{"formula": "ZrSiTe4", "sg": "Cmc21", "xc": "r2SCAN+rVV10 and r2SCAN", "single-crystal elastic constant C44 [GPa]": 21.1, "single-crystal elastic constant C55 [GPa]": 23.3, "single-crystal elastic constant C66 [GPa]": 14.6}